First-principles data

Compound  Space group  Method  Sr 4d PDOS at EF (states/eV/Sr atom)  Co 3d PDOS at EF (states/eV/Co atom)  Sc 3d PDOS at EF (states/eV/Sc atom)  As 4s PDOS at EF (states/eV/As atom)  As 4p PDOS at EF (states/eV/As atom)  O 2p PDOS at EF (states/eV/O atom)
Sr₂CoScAsO₃  P4/nmm, #129  DFT-r2SCAN  0.055  0.53  0.011  0.008  0.27  0.005